First-principles data

With r2SCAN molecular dynamics, we obtain for the recoil ejection of F from the surface of monoclinic HfO2(001) after fluorination, with 7.6 bridging F per nm² (kick 50° from the outward normal at a random open azimuth to the F atom, which has 2 F-Hf bonds to the surface and is outermost, 1.06 nm² cell at 0 K, one trajectory after a recoil of 13.85 eV) a kinetic energy of the fluorine atom's motion normal to the surface at 6.95 fs into the trajectory of 4.84 eV, a kinetic energy of the fluorine atom's motion normal to the surface at 14.51 fs into the trajectory of 3.78 eV, a kinetic energy of the fluorine atom's motion normal to the surface at 22.83 fs into the trajectory of 3.16 eV, a kinetic energy of the fluorine atom's motion normal to the surface at 32.76 fs into the trajectory of 2.57 eV, a kinetic energy of the fluorine atom's motion normal to the surface at 43.23 fs into the trajectory of 2.08 eV and a kinetic energy of the fluorine atom's motion normal to the surface at 54.14 fs into the trajectory of 1.83 eV.